| formula | symmetry | case | method | result | experiment |
|---|---|---|---|---|---|
| wurtzite aluminum antimonide | - | - | r²SCAN+rVV10 | formation energy from the elements -0.23 eV/atom | AlSb (zincblende, F-43m): formation enthalpy -50.2 kJ/mol (300 K) |
| cubic dizirconium carbide | - | - | r2SCAN meta-GGA | cell volume per atom 17.5 Å3/atom | - |
| NV (charge state −1, cap = Ge) in zinc-blende SiC with strain components (+1%, +1%, 0%) and isotope fractions [¹³C] = 0.7% and [²⁹Si] = 1.8% | - | - | VASP (PBE) and PyCCE | nuclear memory count per defect centre 0.240; Ramsey dephasing time 4.15 µs; spin–spin relaxation time T_2 (Hahn echo) 2.66 ms | - |
| Si: the Si(001) surface with 2 Ge, 1 Sb and 1 Si added, structure de8777 | - | - | Our DFT code (PBEsol) | energy relative to the initial configuration -1.22 eV | - |
| Cs₃GaSe₃ | P2₁/c | - | r²SCAN+rVV10 | formation energy from the elements -1.31 eV/atom | - |
| +0.52%-strained Si with As doping of 1.2 × 10¹⁵ cm⁻³ | - | - | VASP (PBEsol) | binding energy 33.2 meV; root-mean-square radius 3.37 nm; impurity freeze-out temperature 62.3 K | - |
| Au₃ScO₆ | P3̄m1 | - | r²SCAN+rVV10 | crystallographic density D_x 9.07 g/cm3; E_coh 4.33 eV/atom | - |
| Ba₄Ir₃Ga | P3̄m1 | (101̄0)-oriented surface | r2SCAN meta-GGA | WF 1.93 eV | - |
| Al2O3: α-Al2O3 with 1 C, 2 O and 2 H added, and 1 Al removed, in charge state −1, structure befdd2 | - | - | Our DFT code (PBEsol) | energy relative to the initial configuration -2.45 eV | - |
| magnesium-doped GaP with a dopant concentration of 1×10¹³ cm⁻³ under an applied strain of +0.5% | - | - | VASP (PBEsol) | binding energy 43.7 meV; root-mean-square radius 2.57 nm; impurity freeze-out temperature 50.3 K | - |
| NbCoAs | Pnma | - | r2SCAN meta-GGA | maximum local magnetic moment 0.84 μB; magnetization 0.23 T; spin polarization ratio at the Fermi energy (absolute value) 6 %; FM stabilisation energy against the most favourable competing order 23 meV per magnetic atom | - |
| TiBrCl | P3̄m1 | - | r²SCAN+rVV10 | maximum local magnetic moment 0.90 μB; magnetization 0.00 T; FM stabilisation energy against the most favourable competing order -34 meV per magnetic atom | - |
| LuYNi | Pnma | - | r2SCAN meta-GGA | formation energy from the elements -0.28 eV/atom | - |
| gadolinium diiodide | P2/c | - | r²SCAN+rVV10 | formation energy from the elements -1.44 eV/atom | - |
| Cu₂Al₂SeS₃ | C2 | (201̄)-oriented surface | r²SCAN+rVV10 | electron affinity (semilocal DFT) 3.51 eV; IE (semilocal DFT) 5.52 eV | - |
| −2% strained Rh(111) | - | - | Our DFT code (PBE) | lowest energy of exchange with the subsurface layer 0.00 eV; deviation of OH above the scaling line 0.05 eV; ORR overpotential 1.25 V | - |
| Cu with 0.07% Zr, 200 nm grains and Σ5(310) boundaries | - | - | PBE activation and segregation energies in a Korhonen-type stress, solute and void model | log10 lifetime (h) 6.40 | - |
| AlN: AlN with 1 C and 2 O added, and 2 N removed, in charge state −2, structure 93e3a3 | - | - | Our DFT code (PBEsol) | energy relative to the initial configuration -1.34 eV | - |
| trirutile magnesium bismuthate | - | - | r2SCAN meta-GGA | crystallographic density D_x 7.81 g/cm3; energy above the convex hull of competing phases 14 meV/atom; E_coh 3.98 eV/atom | - |
| lithium tungstate | I4̄2d | - | G0W0@r²SCAN | minimum direct gap from r²SCAN-based G₀W₀ 7.96 eV; offset of the smallest direct gap above the band gap in G0W0 starting from r2SCAN 0.02 eV | - |
| ReRh₂Ir | P3m1 | - | r2SCAN meta-GGA | energy above the convex hull of competing phases 52 meV/atom; DOS(E_F) 0.99 per eV per atom | - |
| LuTeBr | P2₁/m | (001)-oriented surface | r²SCAN+D4 | ionization potential (IP) 5.89 eV | - |
| TiSi₂O₆ | C2/c | - | r²SCAN+rVV10 | magnetic moment 0.00 μB/atom | - |
| cubic perovskite cesium calcium hydride | - | - | HSE06 hybrid DFT | calculated energy gap 4.30 eV | - |